Relaxed structures from a DFT study of the reaction SiHCl3* → SiHCl2* + Cl* on Si-terminated CoSi2(111) precovered with 3.4 acac per nm²

They can include metastable forms and reference structures, such as a clean host or a free molecule. Learned potentials proposed many of the starting structures, and made any amorphous part.

A slab (C25Co48H35O10Si96), relaxed in rev-vdW-DF2 with the first 72 atoms held:
214
Lattice="13.1029 0 0 -6.5515 11.3475 0 0 0 32.5" pbc="T T F"
Si 4.368 0 6
Si 10.919 0 6
Si 1.092 1.891 6
Si 7.643 1.891 6
Si -2.184 3.783 6
Si 4.368 3.783 6
Si 1.092 5.674 6
Si 7.643 5.674 6
Si -2.184 7.565 6
Si 4.368 7.565 6
Si -5.46 9.456 6
Si 1.092 9.456 6
Co 2.184 0 6.772
Co 8.735 0 6.772
Co -1.092 1.891 6.772
Co 5.46 1.891 6.772
Co 2.184 3.783 6.772
Co 8.735 3.783 6.772
Co -1.092 5.674 6.772
Co 5.459 5.674 6.772
Co -4.368 7.565 6.772
Co 2.184 7.565 6.772
Co -1.092 9.456 6.772
Co 5.459 9.456 6.772
Si 0 0 7.544
Si 6.551 0 7.544
Si 3.276 1.891 7.544
Si 9.827 1.891 7.544
Si 0 3.783 7.544
Si 6.551 3.783 7.544
Si -3.276 5.674 7.544
Si 3.276 5.674 7.544
Si 0 7.565 7.544
Si 6.551 7.565 7.544
Si -3.276 9.456 7.544
Si 3.276 9.456 7.544
Si 2.184 0 9.088
Si 8.735 0 9.088
Si -1.092 1.891 9.088
Si 5.46 1.891 9.088
Si 2.184 3.783 9.088
Si 8.735 3.783 9.088
Si -1.092 5.674 9.088
Si 5.459 5.674 9.088
Si -4.368 7.565 9.088
Si 2.184 7.565 9.088
Si -1.092 9.456 9.088
Si 5.459 9.456 9.088
Co 0 0 9.861
Co 6.551 0 9.861
Co 3.276 1.891 9.861
Co 9.827 1.891 9.861
Co 0 3.783 9.861
Co 6.551 3.783 9.861
Co -3.276 5.674 9.861
Co 3.276 5.674 9.861
Co 0 7.565 9.861
Co 6.551 7.565 9.861
Co -3.276 9.456 9.861
Co 3.276 9.456 9.861
Si 4.368 0 10.633
Si 10.919 0 10.633
Si 1.092 1.891 10.633
Si 7.643 1.891 10.633
Si -2.184 3.783 10.633
Si 4.368 3.783 10.633
Si 1.092 5.674 10.633
Si 7.643 5.674 10.633
Si -2.184 7.565 10.633
Si 4.368 7.565 10.633
Si -5.46 9.456 10.633
Si 1.092 9.456 10.633
Si 3.204 1.869 12.162
Si 9.749 1.881 12.175
Si 0.029 3.777 12.168
Si 6.601 3.762 12.182
Si 3.202 5.671 12.159
Si 9.749 5.681 12.176
Si 0.025 7.597 12.177
Si 6.603 7.566 12.171
Si -3.362 9.444 12.175
Si 3.193 9.467 12.175
Si -6.51 11.326 12.18
Si 0.033 11.342 12.176
Co 4.333 7.568 12.847
Co 10.889 -0.001 12.876
Co 4.327 3.76 12.882
Co 10.882 3.775 12.854
Co -2.224 7.576 12.895
Co -2.228 11.33 12.879
Co 1.068 1.864 13.138
Co 1.061 5.706 13.101
Co 7.64 1.862 13.172
Co 7.636 5.673 13.154
Co 7.637 9.431 13.213
Co 1.083 9.482 13.176
Si 5.396 5.669 13.429
Si 5.406 1.873 13.524
Si 11.948 1.891 13.51
Si -1.163 5.676 13.475
Si -1.145 9.452 13.549
Si 5.395 9.455 13.486
Si 2.212 3.782 13.658
Si 8.808 3.773 13.791
Si 2.26 7.578 13.768
Si -4.302 11.33 13.777
Si -4.275 7.556 13.864
Si 2.289 11.342 13.854
Si -1.867 3.797 15.122
Si 4.714 7.543 15.132
Si -1.908 11.332 15.147
Si 4.77 3.739 15.192
Si -1.929 7.615 15.215
Si 4.669 11.345 15.17
Si 1.556 1.864 15.443
Si 1.543 5.695 15.397
Si 8.122 1.864 15.45
Si 8.112 5.686 15.46
Si -4.991 9.42 15.523
Si 1.577 9.466 15.456
Co 5.906 5.645 15.566
Co 5.926 1.814 15.734
Co -0.67 1.92 15.711
Co -0.704 5.723 15.653
Co 5.889 9.441 15.656
Co -0.631 9.488 15.769
Co 2.618 3.779 15.877
Co 9.161 3.787 16.115
Co 2.646 7.546 16.074
Co -3.95 11.33 16.096
Co -3.975 7.566 16.344
Co 2.706 11.34 16.251
Si 0.356 3.835 16.516
Si 10.38 1.961 16.629
Si -2.74 5.641 16.601
Si 3.833 5.645 16.607
Si 6.808 7.494 16.623
Si -6.3 11.326 16.591
Si 3.852 1.931 16.659
Si 6.869 3.774 16.662
Si 0.354 7.532 16.655
Si 3.857 9.369 16.652
Si -2.667 9.448 16.787
Si -0.043 11.342 16.963
O 8.069 0.013 17.931
H 2.341 0.341 17.999
O 0.49 4.357 18.187
O 4.291 5.146 18.194
O 6.363 7.409 18.271
O 13.014 0.061 18.39
O 3.843 2.243 18.423
O 6.661 3.68 18.381
O 0.49 7.476 18.392
C -3.824 8.089 18.406
O -2.733 9.088 18.431
O -1.01 11.303 18.481
C 2.009 0.904 18.903
H 10.832 3.7 18.877
H -2.44 6.478 18.929
C -4.961 8.722 19.137
C 8.279 0.116 19.233
C 2.849 1.947 19.238
H -1 2.526 19.212
C -0.36 4.572 19.177
C 6.861 8.322 19.159
H 3.771 10.856 19.153
C 0.709 0.578 19.289
H 10.075 1.239 19.293
H 8.941 6.147 19.298
C -3.381 6.922 19.286
C 4.5 5.513 19.42
H 3.367 7.304 19.402
C -1.364 3.521 19.494
C 6.618 4.178 19.591
C 0.182 7.027 19.578
C 9.692 0.264 19.651
H 4.958 9.174 19.665
C -0.66 11.322 19.733
H 8.694 3.876 19.94
C -0.303 5.749 19.913
H -4.654 9.47 19.879
H 2.49 5.898 19.997
C 3.473 6.398 20.03
C 7.226 0.092 20.133
H 2.024 3.711 20.111
C 5.622 5.018 20.099
C 5.855 8.771 20.163
H -3.216 7.273 20.328
H -2.551 10.563 20.337
C 2.688 2.877 20.397
H -0.491 8.842 20.444
C 7.739 3.71 20.467
H 7.653 2.622 20.626
H -1.666 3.546 20.552
C 0.274 8.073 20.642
H 1.252 8.579 20.584
H 9.789 0.202 20.743
H 12.216 0.423 20.712
C 0.158 0.745 20.675
H 3.667 3.308 20.651
C -1.758 11.21 20.74
H 5.534 7.913 20.774
H 6.278 9.524 20.837
H 4.361 0.855 20.942
H -0.802 5.712 20.886
H 0.217 1.792 21
H 5.741 5.322 21.14
H 3.704 6.676 21.066
H 7.454 0.117 21.197
H 2.266 2.378 21.278
H 0.749 0.15 21.39
H 7.754 4.222 21.438
H 0.13 7.66 21.648
H -1.377 10.81 21.69
